First-principles data

| Crystal | Symmetry | System | Method | Remark | Result |
|---|---|---|---|---|---|
| cubic LaAlO3 | Pm-3m | +1.5% biaxial strain in the (111) plane | DFT-PBE | - | electron band mass 0.59 m_e |
| Li2PbO2 | C2/c | - | DFT-PBE | doubtful | reciprocal of the direction-averaged inverse hole effective mass 1.532 m_e |
| GaSe | - | nanosheet, uniaxial ε = -1% along the shortest lattice translation | DFT-PBE | - | ionisation energy 5.82 eV |
| PbSi5C3Ge3 | Pm | - | PET-OMat-S (machine-learned potential) | - | volume per atom 16.8 A^3/atom |
| ordered Hf0.25Zr0.5Ti0.25O2 | I-42m, No. 121 | uniaxially strained by -1.5% along [100] | DFT-PBEsol | - | reciprocal of the direction-averaged inverse hole effective mass 1.561 m_e; E(ε) − E(0) 2.740 meV atom⁻¹; uniaxial stress (tension positive) -5.171 GPa |
| YScTa2O8 | P2 | +1.6% biaxial strain in the (001) plane, other dimensions held | GLLB-SC | doubtful | electron band mass 2.68 m_e |
| sulvanite-type Cu3S4Ta | - | - | DFT-HSE06 | - | calculated lowest direct band-gap energy E_dir 3.466 eV |
| BGaN2 | P3m1, No. 156 | biaxially strained by -0.8% in the (0001) plane | DFT-r2SCAN | - | out-of-plane strain ε⊥ for the (0001) orientation 0.240 % |
| InAl3N4 | P3m1 | at 6 GPa | DFT-HSE06 | - | calculated Eg 2.63 eV |
| Ba3HfO9Zr2 | Cmmm, No. 65 | - | SevenNet-0 (machine-learned potential) | - | min. optical phonon freq. at Γ (imag. as negative) 69.42 cm-1 |
| F2HY | P4/mmm, No. 123 | - | DFT-r2SCAN | - | calculated Eg 4.65 eV |
| ordered Na3.5Li0.5B2O5 | P1, No. 1 | +2% (001) biaxial strain, out-of-plane dimension fixed | HSE06@PBE | - | calculated lowest direct band-gap energy E_dir 5.255 eV |